C$_{14}$H$_{13}$N$_{3}$O$_{7}$ (P$\bar{1}$) | r2SCAN+rVV10 | effective mass of electrons at an angle of 5° to the normal of the (100) plane 11 m0 | electron m* at 5° relative to [011] 26 m0
Ni2Mo3O8 (P63mc) | r2SCAN+U | m$_{e}$* (∥ ab) 29 m0 | electron effective mass along c 10 m0
Nd₂S₅U (Pnma, #62) | DFT-r2SCAN | effective electron mass in the a direction 0.76 m0 | electron effective mass along b 0.76 m0 | electron effective mass along c 1.0 m0
F₆LiTiTl (P312, #149) | DFT-r2SCAN | electron effective mass along c 24 m0
Cs3TbTm2Te6 (C2/m) | r2SCAN+rVV10 | electron effective mass along b 0.39 m0 | effective electron mass in the a direction 0.40 m0 | out-of-plane (⊥ ab) electron effective mass m* 0.58 m0
LaGaSe$_{2}$ (Pmc2$_{1}$) | r2SCAN+rVV10 | effective electron mass in the a direction 0.37 m0 | electron effective mass along b 0.89 m0 | electron effective mass along c 1.5 m0
Hf2ON2 (I4/mmm) | DFT-r2SCAN | m$_{e}$* (∥ ab) 0.25 m0 | electron effective mass along c 50 m0
Ca$_{3}$MgSi$_{2}$O$_{8}$ (tricalcium magnesium disilicate) (P2$_{1}$/c) | DFT-r2SCAN | effective electron mass in the a direction 0.46 m0 | electron effective mass along b 0.48 m0 | electron effective mass along c 0.54 m0
Ga$_{2}$O(PO$_{4}$) (P$\bar{1}$) | DFT-r2SCAN | effective electron mass along a direction 10° from [010] 0.70 m0 | electron effective mass at 7° from the a axis 0.92 m0 | electron effective mass along a direction 9° from the reciprocal axis c* 3.8 m0
Ra$_{2}$HOAt (C2/m) | r2SCAN+rVV10 | electron effective mass at 12° from the a axis 0.54 m0 | electron effective mass along b 0.64 m0 | electron effective mass along a direction 12° from the reciprocal axis c* 2.1 m0
NaGaWO$_{5}$ (C2/c) | DFT-r2SCAN | electron m* at 2° relative to the c axis 0.63 m0 | electron effective mass along b 1.6 m0 | effective mass of electrons at an angle of 2° to the normal of the (100) plane 1.8 m0
CsNa$_{2}$Be$_{6}$(BO$_{3}$)$_{5}$ (C2) | DFT-r2SCAN | electron effective mass along b 0.51 m0 | electron m* at 20° relative to the c axis 0.62 m0 | electron m* at 9° relative to [101] 0.63 m0
LiMg$_{2}$InTe$_{4}$ (I$\bar{4}$2m) | r2SCAN+rVV10 | m$_{e}$* (∥ ab) 0.53 m0 | electron effective mass along c 0.72 m0
NbSbO5 (C2/c) | DFT-r2SCAN | electron m* at 17° relative to the c axis 0.61 m0 | effective mass of electrons at an angle of 17° to the normal of the (100) plane 0.79 m0 | electron effective mass along b 0.96 m0
Li$_{2}$MnSnCl$_{6}$ (R3) | r2SCAN+U | m$_{e}$* (∥ ab) 1.9 m0 | electron effective mass along c 5.2 m0
KCaCrCl$_{6}$ (P$\bar{3}$1c) | r2SCAN+U+rVV10 | m$_{e}$* (∥ ab) 28 m0 | electron effective mass along c 49 m0